{"compound": "trigonal BeHg2Se2Te", "space_group": "P3m1", "method": "DFT (r2SCAN)", "G_VRH [GPa]": 18.83, "Young's modulus (Voigt–Reuss–Hill average) [GPa]": 50.39, "C11 [GPa]": 75.13, "C12 [GPa]": 34.83, "C13 [GPa]": 37.12, "C33 [GPa]": 104.4}
{"compound": "monoclinic TiNb2TaC4", "space_group": "P2/m", "system": "in the unit cell of TiW2TaC4", "method": "DFT (PBEsol)", "mean density of states in a window of roughly ±0.2 eV centred on E_F [states/eV per atom]": 0.319}
{"compound": "ScSe3", "space_group": "Cmcm", "method": "r2SCAN+D3(BJ)", "mean density of states in a window of roughly ±0.2 eV centred on E_F [states/eV per atom]": 0.160}
{"compound": "SrPd2In", "space_group": "R-3m", "method": "DFT (PBEsol)", "atomic volume [Å³ per atom]": 23.4}